{"formula": "HfZnGa", "sg": "C2/m", "xc": "r2SCAN meta-GGA", "plasma energy ħω_p [eV]": 3.91, "r.m.s. Fermi speed [×10⁵ m/s]": 5.56, "bulk resistivity × electron mean free path [×10⁻¹⁶ Ω m²]": 18.9, "ħω_p,min [eV]": 2.97, "largest principal plasma frequency [eV]": 4.83, "resistivity scaling figure of merit ρλ for the best axis [×10⁻¹⁶ Ω m²]": 13.2}
{"formula": "SmZnSn", "sg": "#194", "xc": "r2SCAN meta-GGA", "number of 5d electrons per samarium atom in filled states": 2.4, "occupied Sm 5d band center relative to the Fermi level [eV]": -2.36, "number of 3d electrons per zinc atom in filled states": 9.9, "occupied Zn 3d band center relative to the Fermi level [eV]": -7.79, "number of 5s electrons per tin atom in filled states": 1.4, "occupied Sn 5s band center relative to the Fermi level [eV]": -7.88}
{"formula": "CsNb₄Br₁₁", "sg": "#51", "xc": "r²SCAN+rVV10", "electron effective mass [mₑ]": 2.60}
{"formula": "Nb6GaC4", "sg": "Cmcm", "xc": "r2SCAN meta-GGA", "compression modulus [GPa]": 239}
{"formula": "SrLa3Ge8", "sg": "P-4m2", "xc": "r2SCAN meta-GGA", "main component Vzz of the EFG tensor at Sr [×10²¹ V/m²]": 0.44, "Sr quadrupolar asymmetry parameter ηQ": 0.00, "magnitude of CQ(Sr) [MHz]": 3.21, "max. NQR freq. (Sr) [MHz]": 0.535}
{"formula": "BaPdSn₂Ge", "sg": "#107", "xc": "r2SCAN meta-GGA", "G-modulus [GPa]": 33.5, "Young's modulus E [GPa]": 85.9, "Poisson ratio": 0.28, "density ρ [g/cm3]": 7.28, "hydrostatic bulk modulus [GPa]": 65.8, "A^U": 0.05}
{"formula": "Ca3Ga2P4", "sg": "C2/c", "xc": "HSE06 hybrid DFT", "calculated smallest direct gap [eV]": 1.79, "calculated band gap in the presence of spin-orbit coupling [eV]": 1.67}
{"formula": "LiPuClF₄", "sg": "#12", "xc": "r2SCAN meta-GGA", "V/N [Å^3/atom]": 17.0}
{"formula": "IrPtCuAl", "sg": "#216", "xc": "r2SCAN meta-GGA", "G-modulus [GPa]": 85.8, "Young's modulus E [GPa]": 229, "Poisson ratio": 0.34, "density ρ [g/cm3]": 14.8, "hydrostatic bulk modulus [GPa]": 236, "A^U": 1.4}
{"formula": "Sr₂RhPuO₆", "sg": "#14", "xc": "r²SCAN+U", "magnitude of the spin contribution to the plutonium magnetic moment in the presence of SOC [Bohr magnetons]": 2.68, "total spin magnetic moment with spin-orbit coupling [μB per formula unit]": 2.86}
{"formula": "AcSbBr6", "sg": "C2/m", "xc": "r²SCAN+rVV10", "hole density-of-states effective mass [mₑ]": 1.6, "Nv at 300 K [per cm³]": 4.9e+19, "valence-band separation Ev1 − Ev2 [eV]": 0.70}
{"formula": "SrYNi₂As₂", "sg": "#164", "xc": "r2SCAN meta-GGA", "V/N [Å^3/atom]": 19.8}
{"formula": "PNH₂F₂", "sg": "#14", "xc": "r²SCAN+rVV10", "electron effective mass along a direction 16° from [001] [mₑ]": 1.0, "me* at 16° from the (100) plane normal [mₑ]": 1.5, "conduction-band effective mass along b [mₑ]": 3.1}
{"formula": "AgNiFeF6", "sg": "P-31c", "xc": "r²SCAN+U shifted to the HSE06 gap", "refractive index perpendicular to the c axis at 589 nm": 1.64, "refractive index at 589 nm for light polarized along c": 1.63}
{"formula": "Ti₂Pd₅Pt", "sg": "#55", "xc": "r2SCAN meta-GGA", "L* (CIELAB colour)": 86, "redness (a*)": -2, "b* value": 8, "metric chroma C*ab": 8}
{"formula": "RbCa₂ReN₄", "sg": "#31", "xc": "r2SCAN meta-GGA", "magnitude of CQ(Ca) [MHz]": 2.99, "max. NQR freq. (Ca) [MHz]": 0.579, "main component Vzz of the EFG tensor at Re [×10²¹ V/m²]": 6.49, "Re quadrupolar asymmetry parameter ηQ": 0.70, "magnitude of CQ(Re) [MHz]": 304, "max. NQR freq. (Re) [MHz]": 84.6}